First-principles data

r²SCAN+D3(BJ) predicts that neutral antisite zinc on the copper sublattice (Zn_Cu) in Ca₃Cu₂Zn₂Sb₄ (P-3m1) (44-atom cell, μi = μi(pure element)) has an E_form of 0.58 eV. WC predicts that neutral antisite sulfur on the arsenic sublattice (S_As) (site 1 of 2) in Y₈SiAs₄S₃ (R-3m) (32-atom cell, μi = μi(pure element)) (remark: doubtful: it includes the strain energy of another functional's geometry) has an E_form of -1.17 eV.